Simulation summary

monoclinic AlIn<sub>2</sub>Se<sub>2</sub>S<sub>2</sub> (C2/m); HSE03; density of electronic states g(E) within roughly 0.2 eV on either side of the Fermi level: 0.212 states/eV per atom
orthorhombic ordered Ag<sub>2</sub>LiIn<sub>0.5</sub>Ga<sub>0.5</sub> (Cmmm), on the lattice of Ag4Zn2InGa; LDA; density of electronic states g(E) within roughly 0.2 eV on either side of the Fermi level: 0.322 states/eV per atom
ScNiSn (P63mc); HSE06; density of electronic states g(E) within roughly 0.2 eV on either side of the Fermi level: 0.730 states/eV per atom
hexagonal TiCoGe (P-62m); PBEsol+SOC; density of electronic states g(E) within roughly 0.2 eV on either side of the Fermi level: 0.829 states/eV per atom; largest single-site spin moment (m<sub>max</sub>): 0.309 Bohr magnetons; largest orbital moment magnitude on any atom: 0.016 Bohr magnetons
tetragonal ScNb<sub>2</sub>Mn<sub>3</sub> (P4/mmm), at 2 GPa; HSE06 (remark: doubtful: the run may have ended in a false, metastable or unconverged electronic or spin state); density of electronic states g(E) within roughly 0.2 eV on either side of the Fermi level: 0.448 states/eV per atom; spin polarization ratio near the Fermi energy: -42.46 %; largest single-site spin moment (m<sub>max</sub>): 4.069 Bohr magnetons
cubic CaAg<sub>2</sub>In (Fm-3m), at 1.5 GPa; r2SCAN; density of electronic states g(E) within roughly 0.2 eV on either side of the Fermi level: 0.411 states/eV per atom; Fermi-surface average of v<sub>F</sub>: 8.409 10⁵ m/s
rhombohedral Ag<sub>3</sub>Au<sub>3</sub>O<sub>4</sub> (R-3m); LDA; density of electronic states g(E) within roughly 0.2 eV on either side of the Fermi level: 0.717 states/eV per atom
tetragonal Zr<sub>2</sub>Al (I4/mcm); rSCAN; density of electronic states g(E) within roughly 0.2 eV on either side of the Fermi level: 1.056 states/eV per atom